Calculated properties

formula & symmetry & case & theory & remark & result \\
\hline
CoTi₂Si₂(100) & P4/mbm & 5.9 Å film & DFT (r2SCAN) & - & vacuum work function 4.15 eV \\
LaCuGa & P-62m & - & PET-OMAD-S (machine-learned potential) & - & heat of formation -0.46 eV/atom \\
ordered W₀.₅Mo₄.₅Ge₃ & C2 & Nb dopant on a Mo site (6-fold site), 1 in 18 & WC & - & electronic DOS in a window of about ±0.4 eV centered on the Fermi energy 0.673 states/eV per atom \\
aluminium diboride (AlB₂) & - & thin (11-20)-oriented layer, about 8 Å thick, with Cd for the outermost Al & DFT-PBEsol & - & vacuum work function 4.41 eV \\
La₃Co(001) & Pnma & 16.2 Å film & hybrid DFT (HSE06) & - & electronic DOS in a window of about ±0.2 eV centered on the Fermi energy 0.914 states/eV per atom \\
In₄GaAs₄Sb & I-4m2 & - & r2SCAN+SOC & doubtful: it includes the strain energy of another functional's geometry & heat of formation -0.34 eV/atom \\
Zr3Ti5Si8 & Pm & Ag substituting for Ti (site 5 of 5), 20% Ag & DFT (r2SCAN) & - & cell length a 6.794 angstrom; b-axis length 3.699 angstrom; length of lattice vector c 10.33 angstrom; average of the 7 shortest interatomic distances from the doping site 2.752 angstrom; ΔV_atom/V_atom 2.090 % \\
MoRu₄Ni₃ & Pmm2 & - & AM05 & - & electronic DOS in a window of about ±0.4 eV centered on the Fermi energy 1.162 states/eV per atom \\